DFT results

Compound  Space group  System  Theory  Calculated band gap [eV]
TaSbO5  Pm  at 12 GPa  DFT-HSE06  4.0